wurtzite gallium nitride, Fe–P complex (Fe_Ga–P_N), charge -1, spin 2, about Cs symmetry, nucleus: P with 3 Ga at 2.20 Å and 1 Fe at 2.25 Å, part of the defect, 2.25 Å from the atom with the most spin / r2SCAN on HSE06 geometries / net spin on the atom (in its Voronoi cell) 0.081 electrons
otherwise H-terminated Ge(110), band of the Ge-H stretch of GeH bonded to three Ge (2 modes per cell) at the reacting site after the step B2H6(g) → BH3* + BH3(g) (at two bonded surface atoms (bare Ge and bare Ge)), 1.4 nm² per periodic cell / r2SCAN+rVV10 (remark: the product may have lower forms) / harmonic wavenumber of the band's lowest mode 2045 cm-1 / harmonic wavenumber of the band's highest mode 2069 cm-1
SiH3SiHSiH3 adsorbed on Ru/Si-terminated CsCl-type RuSi(110) precovered with 6.2 CO per nm², 0.97 nm² cell / rev-vdW-DF2 (remark: this method missed its lab check on clean surfaces; an adsorbed state may be short-lived; a bond is so stretched that an adsorbate may be little more than its pieces) / change in adsorption energy from the clean surface (positive if weaker) 2.16 eV
a-Ga-Zn-O (cation ratio Ga:Zn = 2:1), Ga atom (bonded to 4 O; 3.54 Å from the defect) at an O vacancy (charge 0; the missing O was bonded to 3 Ga; nearest metals Ga at 1.6 Å, Ga at 1.7 Å, Zn at 3.4 Å, Zn at 3.4 Å and Ga at 3.5 Å) / DFT-r2SCAN (remark: not checked against measurements; a learned potential made the glass; includes a lasting rearrangement of the glass; with the core hole its sign may differ) / initial-state Ga 1s binding-energy shift (relative to its element's mean in the defect-free film) 0.14 eV / initial-state Ga 1s binding-energy shift (relative to the same atom without the defect) 0.18 eV